Calculated properties

1. H-passivated Si(100)-2×1 with each dimer atom bonded to one H, inhibitor layer of butylphosphonic acid (bound by BuPO3H2 + H* → PC4H10O3* + H2), 1.18 nm² slab cell, inhibitor loading 0.8 molecules/nm²: r2SCAN+rVV10 (remark: this layer may not form) A_vdW/A_surface, with A_vdW the area covered by the molecules' van der Waals spheres 0.32, diameter of the largest pinhole in the layer 7.7 Å, average elevation of the molecules' outermost atoms above the surface 5.6 Å
2. W(110) (clean surface), inhibitor layer of pyrrole (bound by pyrrole → C4H4N* + ½ H2), 1.48 nm² slab cell, inhibitor loading 0.7 molecules/nm²: r2SCAN+rVV10 A_vdW/A_surface, with A_vdW the area covered by the molecules' van der Waals spheres 0.19, diameter of the largest pinhole in the layer 8.9 Å, average elevation of the molecules' outermost atoms above the surface 2.9 Å
3. TiN(100) (clean surface), inhibitor layer of butylsilane (bound by SiH3(nBu) → SiC4H11* + ½ H2), 1.78 nm² slab cell, inhibitor loading 0.6 molecules/nm²: r2SCAN+rVV10 A_vdW/A_surface, with A_vdW the area covered by the molecules' van der Waals spheres 0.21, diameter of the largest pinhole in the layer 10.4 Å, average elevation of the molecules' outermost atoms above the surface 4.6 Å
4. bare C54-TiSi2(001), inhibitor layer of acetic acid (bound by AcOH → C2H3O2* + H*), 1.57 nm² cell, 0.6 molecules per nm²: r2SCAN+rVV10 (remark: the slab has a lower form) A_vdW/A_surface, with A_vdW the area covered by the molecules' van der Waals spheres 0.15, diameter of the largest pinhole in the layer 8.4 Å, average elevation of the molecules' outermost atoms above the surface 3.6 Å
5. Pt(111) (clean surface), inhibitor layer of ethanol (bound by EtOH → C2H5O* + ½ H2), 1.67 nm² slab cell, inhibitor loading 0.6 molecules/nm²: r2SCAN+rVV10 A_vdW/A_surface, with A_vdW the area covered by the molecules' van der Waals spheres 0.13, diameter of the largest pinhole in the layer 10.5 Å, average elevation of the molecules' outermost atoms above the surface 4.1 Å
6. bare Mo(110), inhibitor layer of trichloro(propyl)silane (bound by Si(nPr)Cl3 → SiC3H7* + 3 Cl*), 1.54 nm² cell, 0.7 molecules per nm²: r2SCAN+rVV10 (remark: the first product reacted further) A_vdW/A_surface, with A_vdW the area covered by the molecules' van der Waals spheres 0.37, diameter of the largest pinhole in the layer 6.2 Å, average elevation of the molecules' outermost atoms above the surface 5.2 Å
7. a-WO3 surface (4.1 OH nm⁻²) representing the native oxide of tungsten, inhibitor layer of acetic acid (bound by AcOH + OH* → C2H3O2* + H2O), 1.46 nm² slab cell, inhibitor loading 0.7 molecules/nm²: r2SCAN+rVV10 (remark: one patch of a glass that a learned potential made) A_vdW/A_surface, with A_vdW the area covered by the molecules' van der Waals spheres 0.11, diameter of the largest pinhole in the layer 10.6 Å, average elevation of the molecules' outermost atoms above the surface 2.5 Å
8. a-HfO2 with an OH site density of 6.7 sites/nm², inhibitor layer of CF3COOH (bound by CF3COOH + OH* → C2O2F3* + H2O), 1.19 nm² slab cell, inhibitor loading 0.8 molecules/nm²: r2SCAN+rVV10 (remark: one patch of a glass that a learned potential made) A_vdW/A_surface, with A_vdW the area covered by the molecules' van der Waals spheres 0.18, diameter of the largest pinhole in the layer 10.3 Å, average elevation of the molecules' outermost atoms above the surface 3.2 Å
9. Cu2O(100) with bridging OH at an areal density of 5.6/nm², standing in for copper's native oxide, inhibitor layer of trimethoxy(propyl)silane (bound by Si(nPr)(OMe)3 + H* → SiC5H13O2* + CH4O), 1.43 nm² slab cell, inhibitor loading 0.7 molecules/nm²: r2SCAN+rVV10 (remark: this layer may not form) A_vdW/A_surface, with A_vdW the area covered by the molecules' van der Waals spheres 0.34, diameter of the largest pinhole in the layer 8.8 Å, average elevation of the molecules' outermost atoms above the surface 3.6 Å
10. SiOCH model surface of methylated a-SiO2 (2.8 Si-CH3/nm², 1.4 OH/nm²), full inhibitor layer of dichlorodimethylsilane (bound by SiMe2Cl2 + H* → SiC2H6Cl* + HCl), 1.45 nm² slab cell, inhibitor loading 0.7 molecules/nm²: r2SCAN+rVV10 (remark: another form might fill its gaps; one patch of a glass that a learned potential made; the slab may have a lower form; this layer may not form) A_vdW/A_surface, with A_vdW the area covered by the molecules' van der Waals spheres 0.22, diameter of the largest pinhole in the layer 10.3 Å, average elevation of the molecules' outermost atoms above the surface 3.2 Å
11. amorphous TiO2 with 4.1 OH per nm², inhibitor layer of acetic acid (bound by AcOH + OH* → C2H3O2* + H2O), 1.46 nm² cell, 0.7 molecules per nm²: r2SCAN+rVV10 (remark: one patch of a glass that a learned potential made) A_vdW/A_surface, with A_vdW the area covered by the molecules' van der Waals spheres 0.11, diameter of the largest pinhole in the layer 10.5 Å, average elevation of the molecules' outermost atoms above the surface 3.0 Å
12. Ru(0001) (clean surface), inhibitor layer of butylsilane (bound by SiH3(nBu) → SiC4H10* + H2), 1.57 nm² slab cell, inhibitor loading 0.6 molecules/nm²: r2SCAN+rVV10 (remark: some protons have moved) A_vdW/A_surface, with A_vdW the area covered by the molecules' van der Waals spheres 0.22, diameter of the largest pinhole in the layer 8.8 Å, average elevation of the molecules' outermost atoms above the surface 4.9 Å